DFT results

VMo4 (space group R-3m) was studied in HSE06 hybrid DFT, where its DOS near E_F (about ±0.2 eV) equals 0.401 states/eV per atom, its Voigt–Reuss–Hill shear modulus equals 126.8 GPa, its Young's modulus (Voigt–Reuss–Hill average) equals 330.0 GPa, its second-order elastic constant C11 equals 436.8 GPa, its second-order elastic constant C12 equals 178.2 GPa and its second-order elastic constant C13 equals 211.0 GPa.
NbIrSn (space group F4̄3m) ((001) plane strained biaxially by +1.6%, remaining dimensions unchanged) was studied in HSE06 hybrid DFT, where its theoretical minimum direct energy gap equals 1.738 eV.
MgZrN₂ (space group R3̄m) was studied in PET-OMAD-S (machine-learned potential), where its Voigt–Reuss–Hill shear modulus equals 128.7 GPa, its Young's modulus (Voigt–Reuss–Hill average) equals 313.6 GPa, its largest normal-mode wavenumber at the simulation cell's Brillouin-zone center equals 625.2 cm^-1, its VRH Poisson's ratio equals 0.218, its isotropic aggregate V_P equals 8.233 km/s and its isotropic aggregate V_S equals 4.941 km/s.
Within r2SCAN+rVV10, TaSeS (space group P2/m) is found to have an enthalpy of formation of -1.08 eV/atom.
BaCa2Bi2 (space group P-3m1) was studied in DFT (PBEsol), where its ρ_calc equals 5.372 g/cm³, its average nearest-neighbor distance equals 3.264 Å, its a-axis length equals 5.227 Å, its cell length c equals 8.300 Å, its average bond length from Ba to its 11 closest atoms equals 3.919 Å and its average bond length from Ca to its 11 closest atoms equals 3.814 Å.
Ti3Mo2Pt (space group P4/mmm) was studied in DFT (PBEsol), where its DOS near E_F (about ±0.2 eV) equals 0.984 states/eV per atom.
ordered AlP₀.₅Sb₀.₅ (space group P3m1) (+3% [112̄0] uniaxial strain, lateral dimensions fixed) was studied in r2SCAN meta-GGA, where its average nearest-neighbor distance equals 2.467 Å, its distance from phosphorus to the closest atom in its first coordination shell equals 2.391 Å and its d_max from P to its first coordination shell equals 2.509 Å.
Within PET-OMat-S (machine-learned potential), Mg₃BN₃ (space group P6₃/m) is found to have a Voigt–Reuss–Hill shear modulus of 85.98 GPa, a Young's modulus (Voigt–Reuss–Hill average) of 211.2 GPa, an energy relative to the P4/mmm phase of -21.85 meV atom⁻¹, a VRH Poisson's ratio of 0.228, an isotropic aggregate V_P of 9.198 km/s and an isotropic aggregate V_S of 5.459 km/s.